DFT results

| formula | symmetry | method | ε∞ (r2SCAN) |
|---|---|---|---|
| LiCaC2N | Cm | r²SCAN, on the structure from r²SCAN | 4.37 |
| Mg3AsN | Imma | r²SCAN, on the structure from r²SCAN | 8.52 |
| As1 B2 | C2/m | r²SCAN, on the structure from r²SCAN | 8.42 |
| Cu2SiSe3 | Cmc21 | r²SCAN, on the structure from HSEsol | 9.33 |
| B1 Cu2 Ga1 S4 | Pmn2_1 | r²SCAN, on the structure from r²SCAN | 7.36 |
| Ag1 Lu17 O32 Sr6 | Pm | r²SCAN, on the structure from HSE06 | 4.07 |
| HgIn2S4 thiospinel | - | r²SCAN, on the structure from r²SCAN+rVV10 | 7.63 |
| Cs2WO4 | C2/m | r²SCAN, on the structure from r²SCAN+rVV10 | 2.74 |
| Ca2 P2 Se6 | P2_1/c | r²SCAN, on the structure from r²SCAN | 6.13 |
| F12 P2 S4 | P-1 | r²SCAN, on the structure from r²SCAN+D4 | 2.58 |
| Au1 Cs1 S1 | Cmcm | r²SCAN, on the structure from r²SCAN+rVV10 | 4.30 |
| Br4 Cl2 Ge1 Tl2 | Imm2 | r²SCAN, on the structure from rev-vdW-DF2 | 4.65 |